* Cu₃KRb₂As₂ (R-3m, #166), neutral Rb vacancy defect, 32-atom cell: r2SCAN meta-GGA mean outward shift of the defect site's first shell of neighbours -0.160 Å, largest shift of a host atom 1.056 Å
* MnTa₂Se₄ (P-1, #2), neutral Ta vacancy defect, 28-atom cell: MS1 density of states within about 0.4 eV of the Fermi level 0.374 states/eV per atom, net spin moment of the cell 0.072 μB, largest spin moment on one atom 4.146 μB
* SnZn₆Ag₆ (C2/m, #12), neutral Ag vacancy defect (site 1 of 3), 26-atom cell: r2SCAN meta-GGA density of states within about 0.4 eV of the Fermi level 0.274 states/eV per atom
* Sc₈C₂TeSeS₂ (C2/m, #12): DFT (PBEsol) volume 20 Å³ per atom
* AuK₂Sb (Cmcm, #63), neutral Au-on-K antisite, 32-atom cell: HSE06 hybrid DFT calculated widest gap near the Fermi level 1.490 eV, calculated gap between filled and empty levels 1.490 eV
* Mo₂S₂SeTe (C2/m, #12): TASK (remark: doubtful) mean electron mass 0.63 electron masses
* Ti₂ZrScP₂ (I4mm, #107), As-for-P substitution (next to 4 Sc, 4 Ti and 1 Zr), 1 in 10: r2SCAN meta-GGA substitution energy 0.4 eV
* Ga₄CdSb₄Se (Cm, #8), Te-for-Sb substitution (site 2 of 4), 1 in 12: DFT (PBEsol) calculated gap between filled and empty levels 0.000 eV
* BiCoZr₃ (P2₁/m, #11), (100)-oriented surface, 13.5 Å film: r2SCAN meta-GGA work function 3.7 eV
* BaPt4As6 (C2/c), Si substituting for As (site 1 of 3), 8.33% Si: DFT (PBEsol) calculated gap between filled and empty levels 0.000 eV
* Co₃FeSc₂, (10-10) thin film, about 8 Å thick (on the ordered crystal's own axes), with Nb for the outermost Sc: HSE06 hybrid DFT density of states within about 0.2 eV of the Fermi level 0.374 states/eV per atom, spin polarisation near the Fermi level 25.45 %, largest spin moment on one atom 3.001 μB
* GaPdCoTi (F-43m, #216), In-for-Ga substitution, 1 in 8: DFT (PBEsol) (remark: doubtful) density of states within about 0.4 eV of the Fermi level 0.733 states/eV per atom, spin polarisation near the Fermi level -2.90 %, largest spin moment on one atom 0.990 μB